Simulation summary

With MACE-MPA-0+D3(BJ) (machine-learned potential), we obtain for β-indium sulfide (-1.5% biaxial strain in the (001) plane) a strain-induced change in total energy of 1.740 meV per atom and an avg. in-plane stress (+ = tension) of -0.791 GPa.
With DFT-PBEsol, we obtain for a two-dimensional structure of Pt2SnS2Te3Se (-2.4% uniaxial strain along a shortest lattice vector) a m_h* (harmonic average over directions) of 0.544 m_0, a strain-induced change in total energy of 4.921 meV per atom and a σ_2D (uniaxial, tensile positive) of -1.521 N/m.
With PBE+D3, we obtain for trigonal selenium a lowest ω_opt(Γ) (< 0 if imaginary) of 110.8 cm^-1.
With HSE03, we obtain for Sn4ZrGe3 (tin zirconium germanide) (P3m1, No. 156) (remark: doubtful: the step to a band edge, which was taken from another method's bands, may not hold here) a computed band-gap energy of 0.35 eV.
Calculations on WAs2O7 (P21/c, No. 14) (+2.4% biaxial strain in the (010) plane) with DFT-PBEsol (remark: doubtful) yield a m_h* (harmonic average over directions) of 2.959 m_0.
Calculations on MgSn5O6 (P4mm) (+3% biaxial strain in the (001) plane, other dimensions held) with HSE06@PBE yield a computed E_g^dir of 2.203 eV.
Calculations on SrSnS2 (P21/c) with DFT (r2SCAN) yield a mean atomic volume of 26.7 A^3/atom.
With DFT-PBE, we obtain for BN (F-43m) (+2.4% uniaxial strain along [110], other dimensions held) a strain-induced change in total energy of 9.298 meV per atom and a uniaxial stress (tension positive) of 20.19 GPa.
Calculations on HfO2 (hafnium oxide) (P42/mnm, No. 136) (on the lattice of WO2) with DFT-PBEsol yield a computed E_g^dir of 2.016 eV. As measured, unstrained HfO2 (phase not stated) has a smallest direct gap of 5.9 eV.
Calculations on rock-salt tin arsenide (Fm-3m, No. 225) with DFT-PBEsol yield a mean atomic volume of 23.3 A^3/atom.
Calculations on MgAlLuO4 (magnesium aluminum lutetium oxide) (I4mm, No. 107) with SevenNet-0 (machine-learned potential) yield a mean atomic volume of 11.1 A^3/atom.
Calculations on MnCoP (manganese cobalt phosphide) (P-62m, No. 189) (+2.4% biaxial strain in the (0001) plane) with DFT-PBEsol yield a magnetic moment of 1.02 μ_B/atom. When unstrained MnCoP (Pnma) is measured, the saturation moment per atom is 1 μB (approximate).